[r2SCAN+rVV10] clean Si(001)-(2×1) surface, ε_xx = ε_yy = +3.0%, neutral Al atom on Si's site, 2.51 nm² supercell (remark: this method missed its lab check; a bare dimer is flat rather than buckled in some state; a structure isn't fully relaxed; includes a rearrangement of the surface; on this stretched face a flat dimer may be lower; the reference has a trapped carrier, so it depends on that one's depth): energy change on moving the atom from the ninth to the third layer, beneath a dimer row = -0.82 eV, E_seg, 9th → 4th layer, under a dimer row (negative if favorable) = -1.16 eV